Q: What does r2SCAN+rVV10 give for Ru_Mo–H_ad complex in free-standing monolayer 2H-MoS2 (remark: a lower bound, as the guest's own compounds aren't counted; not checked against measurements)?
A: The E^f[X⁰] in the Mo-rich limit, with μ(Ru) from hcp Ru and μ(H) from H2(g) is 3.21 eV and the E^f[X⁰] in the S-rich limit, with μ(Ru) from hcp Ru and μ(H) from H2(g) is 0.44 eV.

Q: What does r2SCAN+rVV10 give for Zr on Se's site in free-standing monolayer 2H-WSe2 (remark: not checked against measurements)?
A: The formation energy in charge state 0, referenced to the hcp Zr and solid Se elemental phases is 2.52 eV.

Task: estimate the hybrid DFT (HSE06) result for selenium-for-sulfur substitution paired with a neighbouring sulfur vacancy within the same sulfur sublayer of free-standing 1L 2H-WS2 (remark: a lower bound, as the guest's own compounds aren't counted; not checked against measurements).
Answer: E^f[D^0] at the W-rich limit, with solid Se as the Se reservoir 0.70 eV and E^f[D^0] at the S-rich limit, with solid Se as the Se reservoir 3.44 eV

Task: estimate the rev-vdW-DF2 result for Zr on B's site in free-standing monolayer h-BN (remark: depends on the cell's size; a lower bound, as the guest's own compounds aren't counted; not checked against measurements).
Answer: formation energy of the neutral defect (B-rich, Zr from hcp Zr) 4.15 eV and formation energy of the neutral defect (N-rich, Zr from hcp Zr) 1.60 eV

Q: What does hybrid DFT (HSE06) give for NH2-for-Te substitution in a suspended 2H-MoTe2 monolayer (remark: not checked against measurements)?
A: The formation energy when neutral (from N2 gas, H2 gas and solid Te) is 0.70 eV.

Q: What does hybrid DFT (HSE06) give for Zr_Mo–H_ad complex in free-standing monolayer 2H-MoSe2 (remark: the same atoms are lower as another defect; not checked against measurements)?
A: The formation energy when neutral (from hcp Zr, H2 gas and bcc Mo) is -0.27 eV.

Q: What does r2SCAN+rVV10 give for Nb_Sn in free-standing monolayer 1T-SnS2 (remark: not checked against measurements)?
A: The E_form (neutral, ref. bcc Nb and α-Sn) is -1.15 eV.